Calculated properties

We ran PBEsol on GaAl$_3$PAs$_3$ (Cm) and found that its average volume per atom is 22 Å^3/atom.
We ran MS-B86bl on LiZnAs (P6$_3$mc) and found that its average volume per atom is 17 Å^3/atom.
When Ga$_4$NAs$_3$ (Amm2) is calculated with r²SCAN, the average volume per atom is 20 Å^3/atom.
We ran vdW-DF-cx on Zr$_3$Ti$_3$Sn$_2$P (P$\bar{6}$2m) and found that its average volume per atom is 19 Å^3/atom.
When Sr$_2$Ni$_3$ (Immm) is calculated with PBEsol, the average volume per atom is 19 Å^3/atom.
We ran PBEsol on Ge$_5$SSe$_3$Te (R3m) ((0001)-plane biaxial strain: +0.5%) and found that its average volume per atom is 22 Å^3/atom.
When La$_2$AgIn$_3$ (Cm) is calculated with SG4, the average volume per atom is 26 Å^3/atom.
We ran LDA on TiTaRuAl (Pmmm) (remark: doubtful: it relaxed to a cell whose proportions differ from the given one's by over 8%) and found that its average volume per atom is 15 Å^3/atom.
We ran r²SCAN on Nb3Co (Pm-3n) and found that its average volume per atom is 16 Å^3/atom.
We ran HSE06 on HfTiGe4 (Amm2) (+2.4% biaxial strain in the (001) plane) and found that its average volume per atom is 17 Å^3/atom.
When InAlPAs (P3m1) is calculated with N12, the average volume per atom is 24 Å^3/atom.
When YAlGa (P-6m2) is calculated with r²SCAN, the average volume per atom is 21 Å^3/atom.
We ran mBEEF on Cs2SrCdCl6 (Fm-3m) (+1.6% biaxial strain in the (110) plane) and found that its average volume per atom is 34 Å^3/atom.
We ran r2SCAN+SOC on Co2Sn3Pb (Fmm2) (at 4 GPa) and found that its average volume per atom is 18 Å^3/atom.
We ran PBEsol on MgB2C2 (Pnnm) and found that its average volume per atom is 9 Å^3/atom.
We ran PBEsol on VRh$_2$Pd (P4/mmm) and found that its average volume per atom is 13 Å^3/atom.